Calculated properties

- ZrO2:Mg (Pca2₁, 3.12% cation-site substitution, 1.56% of O sites vacant for charge balance), (001) layer under equibiaxial strain of +2%, one Zr31MgO63 special quasi-random cell, domain-wall-free switching through Pbcm with oxygen displaced across the cation layers: DFT (LDA) (remark: not checked against measurements) barrier height for polarization switching 124.6 meV per formula unit, energy difference between the reversed and initial states at fixed dopant positions 0.0 meV per formula unit, half the switched polarization along c 66.8 μC/cm2